Simulation summary

tetragonal ordered K₀.₅Na₀.₅S₂ in I4̄2d was studied in derived from HSE06, and from the study of self-trapping (r2SCAN+rVV10, with the carrier's self-interaction removed), with any spin-orbit correction, where its calculated bandgap with any SOC correction, minus the depth of the hole polaron level equals 1.91 eV.
Within DFT (r2SCAN), tetragonal W₂₀Ta₁₄CsSb₄ in P4/mmm is found to have a formation energy from the elements of -0.1 eV per atom.
Within DFT (PBEsol), hexagonal CuMgP in P6̄2m is found to have a calculated density of 4.58 g cm⁻³, an E_hull (compound itself excluded from the hull) of 9 meV atom⁻¹ and a density of states at the Fermi level of 0.03 per eV per atom.
Within DFT (r2SCAN), half-Heusler PdMgSb is found to have a formation energy from the elements of -0.7 eV per atom.